Simulation summary

In the lab, unstrained Ru (P63/mmc) shows a density of 12.36 g/cm³ (298 K, X-ray). In the lab, unstrained Ru (hex, P63/mmc) shows a = 2.7 Å. When hcp ruthenium [P6$_3$/mmc, no. 194] (-2.4% biaxial strain in the (11-20) plane) is calculated with GGA-PBEsol, the lattice parameter a is 2.655 Å, the cell length c is 4.141 Å, the ρ is 13.01 g/cc, the mean NN distance is 2.576 Å, the d$_{min}$(Ru–first shell) is 2.576 Å and the maximum distance from Ru to its first-shell neighbors is 2.738 Å.

We ran vdW-DF-cx on FeRuSc$_2$O$_6$ [R3, no. 146] and found that its density of electronic states g(E) within roughly 0.2 eV on either side of the Fermi level is 0.570 states/eV per atom, its spin polarisation near the Fermi level is 38.82 % and its maximum local spin moment is 3.626 μ_B.

When Ni$_4$CuY [Cmmm, no. 65] is calculated with MACE-MPA-0 (machine-learned potential), the arithmetic mean of the Voigt and Reuss shear moduli is 67.87 GPa, the aggregate Young's modulus Y (VRH) is 174.6 GPa, the Voigt-Reuss-Hill Poisson ratio ν$_{VRH}$ is 0.286, the longitudinal wave speed c$_L$ in a polycrystal is 5.420 km s⁻¹, the polycrystalline transverse sound velocity is 2.968 km s⁻¹ and the Debye temperature from elastic constants is 409.7 K.

We ran PBE+D3(BJ) on ordered In$_{0.5}$Ga$_{0.5}$Se$_{0.75}$Te$_{0.25}$ [P3m1, no. 156] (-2.4% biaxial strain in the (0001) plane) and found that its strain-induced change in total energy is 9.524 meV per atom and its average in-plane stress (tensile positive) is -2.253 GPa.

When hexagonal close-packed rhenium (-0.8% uniaxial strain along [1-100]) is calculated with GGA-PBE (remark: doubtful), the Fermi-surface average of v$_F$ is 5.018 10⁵ m/s.

When cubic perovskite cesium manganese fluoride is calculated with GGA-PBE, the magnetic moment is 0.00 μB per atom.

We ran GGA-PBE on NdTaFe4 [P-3m1] and found that its V/N is 15.1 Å^3/atom.

We ran HSE06@PBE on ordered Ga$_{0.8}$Al$_{0.2}$P [Cm, no. 8] (+2% biaxial strain in the (001) plane) and found that its computed energy band gap is 2.04 eV.

We ran GGA-PBE on ordered Hg$_{0.5}$Zn$_{0.5}$Se$_{0.5}$Te$_{0.5}$ [P3m1, no. 156] (on the lattice of CdZnSeTe) (remark: without LO-TO splitting) and found that its highest Γ-point phonon frequency is 198 cm-1.

In experiments on unstrained HgSe (F-43m), the Debye temperature is 151 K. We ran Stillinger-Weber (force field) on HgSe [F-43m] (on the lattice of HgS) and found that its longitudinal wave speed c$_L$ in a polycrystal is 3.251 km s⁻¹, its polycrystalline transverse sound velocity is 1.434 km s⁻¹ and its Debye temperature from elastic constants is 164.5 K.

When LaPt5 [P6/mmm] (-1.6% uniaxial strain along [1-100]) is calculated with r²SCAN (remark: doubtful), the density of electronic states g(E) within roughly 0.2 eV on either side of the Fermi level is 0.682 states/eV per atom.

We ran optB86b-vdW on CaAg$_2$NI [P4/mmm, no. 123] (remark: doubtful: so small a gap may close between the k-points) and found that its computed energy band gap is 0.05 eV.